Crystal  Symmetry  Method  Result
TlFeF4  P21/m  r2SCAN+U  frequency of the lowest Γ-point optical mode 38 cm^-1
AlCrV$_2$O$_8$  C2/m, monoclinic  r2SCAN+U  frequency of the lowest Γ-point optical mode 178 cm^-1
BaCo(SO4)2  C2/m  r2SCAN+U  frequency of the lowest Γ-point optical mode 53 cm^-1
lanthanum metaborate  R3, rhombohedral  lattice dynamics at Γ (perturbation theory in HSE06, with r2SCAN's k-mesh correction)  frequency of the lowest Γ-point optical mode 148 cm^-1; frequency of the highest optical mode at q = 0 neglecting LO–TO splitting 1080 cm^-1
Li$_5$Sc$_2$Ti$_6$C$_3$  R-3m, rhombohedral  PBEsol  frequency of the lowest Γ-point optical mode 32 cm^-1; frequency of the highest optical mode at q = 0 neglecting LO–TO splitting 647 cm^-1; Sc vibrational wavenumber (in phase with its own images) 103 cm^-1
Ba3NbO6  P1  r2SCAN  frequency of the lowest Γ-point optical mode 75 cm^-1
SrThP2  I41/amd  r2SCAN+rVV10  frequency of the lowest Γ-point optical mode 76 cm^-1; highest phonon frequency at Γ with the non-analytical term correction 306 cm^-1; mean polar phonon frequency 146 cm^-1
dicalcium manganate  I4$_1$/acd, tetragonal  r2SCAN+U  frequency of the lowest Γ-point optical mode 73 cm^-1
VWO5  P-1  r2SCAN+U  frequency of the lowest Γ-point optical mode 107 cm^-1
ordered MnGe$_{0.25}$Si$_{0.75}$  R3, rhombohedral  r2SCAN  frequency of the lowest Γ-point optical mode 159 cm^-1; frequency of the highest optical mode at q = 0 neglecting LO–TO splitting 429 cm^-1
Ca$_3$InO$_4$  Pm-3m, cubic  r2SCAN  frequency of the lowest Γ-point optical mode 59 cm^-1; frequency of the highest optical mode at q = 0 neglecting LO–TO splitting 348 cm^-1
TiNbVO$_6$  P2$_1$, monoclinic  r2SCAN  frequency of the lowest Γ-point optical mode 54 cm^-1